crystal, symmetry, case, functional, result
1T-titanium diselenide, P-3m1, -, LDA, N(E) within ~0.2 eV of EF 0.322 states/eV per atom; mean carrier speed at the Fermi energy 4.517 10⁵ m/s
SnF2, P41212, "(001) surface, 10.6 Å film", PBE, E_vac − E_CBM 2.36 eV